We ran DFT (PBE) on titanium orthosilicate (#5) and found that its shortest distance from Ti to its first shell of neighbours is 1.813 Å and its longest distance from Ti to its first shell of neighbours is 1.818 Å.
We ran DFT (PBEsol) on HfTiSi₂ (#11) and found that its shortest distance from Ti to its first shell of neighbours is 2.578 Å and its longest distance from Ti to its first shell of neighbours is 2.814 Å.
When ZrTi₃O₈ (#8) is calculated with DFT (PBEsol), the shortest distance from Ti to its first shell of neighbours is 1.892 Å and the longest distance from Ti to its first shell of neighbours is 2.068 Å.
When Pb₃ZrTi₂O₉ (#6) is calculated with DFT (PBEsol), the shortest distance from Ti to its first shell of neighbours is 1.751 Å.
When Nb₂WTiO₈ (#6) is calculated with DFT (r2SCAN), the shortest distance from Ti to its first shell of neighbours is 1.938 Å and the longest distance from Ti to its first shell of neighbours is 2.015 Å.
We ran DFT (PBEsol) on Ti3SiSe8 (C2/m) and found that its shortest distance from Ti to its first shell of neighbours is 2.470 Å and its longest distance from Ti to its first shell of neighbours is 2.574 Å.
When Na₂NiTiO₄ (#10) is calculated with DFT (PBE), the shortest distance from Ti to its first shell of neighbours is 1.969 Å and the longest distance from Ti to its first shell of neighbours is 2.030 Å.
We ran PBE+D3(BJ) on TiSnTe₄ (#10) and found that its shortest distance from Ti to its first shell of neighbours is 2.749 Å and its longest distance from Ti to its first shell of neighbours is 2.770 Å.
We ran PBE+D3(BJ) on titanium trisulphide (#11) and found that its shortest distance from Ti to its first shell of neighbours is 2.451 Å and its longest distance from Ti to its first shell of neighbours is 2.610 Å.
When HfTi₃Si₄ (#11) is calculated with DFT (r2SCAN), the shortest distance from Ti to its first shell of neighbours is 2.564 Å and the longest distance from Ti to its first shell of neighbours is 2.837 Å.
We ran DFT (PBE) on Hf3Zr2TiN6 (Cm) and found that its shortest distance from Ti to its first shell of neighbours is 2.199 Å and its longest distance from Ti to its first shell of neighbours is 2.293 Å.
We ran DFT (PBEsol) on titanium(IV) oxide-B and found that its shortest distance from Ti to its first shell of neighbours is 1.766 Å and its longest distance from Ti to its first shell of neighbours is 2.120 Å.
We ran DFT (r2SCAN) on TiTaC₂ (#10) and found that its shortest distance from Ti to its first shell of neighbours is 2.164 Å and its longest distance from Ti to its first shell of neighbours is 2.225 Å.
When Ti₃Nb₂Cr₃N₈ (#6) is calculated with DFT (PBEsol), the shortest distance from Ti to its first shell of neighbours is 2.064 Å and the longest distance from Ti to its first shell of neighbours is 2.158 Å.
We ran DFT (PBEsol) on Ta₅TiC₆ (#12) and found that its shortest distance from Ti to its first shell of neighbours is 2.196 Å and its longest distance from Ti to its first shell of neighbours is 2.197 Å.
When BST 50/50 (#8) is calculated with DFT (PBEsol), the shortest distance from Ti to its first shell of neighbours is 1.866 Å and the longest distance from Ti to its first shell of neighbours is 2.112 Å.
When Hf2Ti3N5 (C2/m) is calculated with DFT (PBEsol), the shortest distance from Ti to its first shell of neighbours is 2.109 Å and the longest distance from Ti to its first shell of neighbours is 2.201 Å.